## orthorhombic Ti₂GeSi₃ (No. 59), dilute Fe impurity
r2SCAN results
remark: it replaces Si
enthalpy of solution at saturation: 1.10 eV
ΔV on adding the solute: -0.1 Å³ per solute atom
magnetic moment of the solute atom: 2.7 Bohr magnetons

## tetragonal LaYAs₂O₈ (No. 82), (1 1 2) facet, terminated by O over O, from the bulk band edges
r2SCAN results
IP: 7.79 eV

## monoclinic Ca₄SrSe₅ (No. 12), (1 0 1) facet, terminated by Ca4SrSe5 over Ca4SrSe5, from the bulk band edges
HSE06 results
CBM depth below vacuum: 2.17 eV

## orthorhombic SnTi₃O₈ (No. 71), (0 1 1) facet, terminated by 2 O over TiSn, from the bulk band edges
HSE06 results
CBM depth below vacuum: 5.33 eV

## Ti0.75V0.25Al3 (I4/mmm), random alloy
r2SCAN results
average titanium–aluminum nearest-neighbour (NN) separation: 2.80 Å
average vanadium–aluminum nearest-neighbour (NN) separation: 2.78 Å

## NiₓFe₁₋ₓTa₂O₆ (x = 0.25) (No. 136), randomly mixed alloy
r²SCAN+U results
average volume per atom: 11.6 Å³ per atom

## tetragonal Ba₃GeO₅ (No. 130), (1 0 1) facet, terminated by half a plane of O over O, O, Ba₂O, O, Ba₂Ge₂, O, Ba₂O, O, O, 2 O and O
r2SCAN results
energy of occupied surface states above the valence band maximum: 0.14 eV
energy of the lowest unoccupied surface state below the CBM: 0.67 eV
direction-averaged surface stress (tensile positive): 0.3 N/m

## AgGa2AsSe2 (I-4m2), Mg on Ga's site, in the growth that favours it most
r²SCAN+rVV10 with HSE06 band edges results
remark: further charges may be stable
defect formation energy at mid-gap: 0.96 eV

## monoclinic Cr₂GaKO₈ (No. 12), (0 0 1) facet, terminated by half a plane of K over O, from the bulk band edges
HSE06 results
IP: 6.58 eV

## BaSi7N10 (Pc), Ba vacancy
r²SCAN with HSE06 band edges results
remark: further charges may be stable
number of unpaired electrons in the -1 charge state: 1
number of unpaired electrons in the -2 charge state: 0.00

## AgHg2AlS4 (I-42m), (001) surface, ending in half a plane of Hg over 2 S, from the bulk band edges
r2SCAN results
CBM depth below vacuum: 4.85 eV

## cubic In₆PtGe₂O₉ (No. 225), Pt monovacancy, in the growth limit that most favours this defect
r²SCAN with HSE06 band edges results
defect formation energy of the -4 charge state for E_F at the valence band edge: 12.81 eV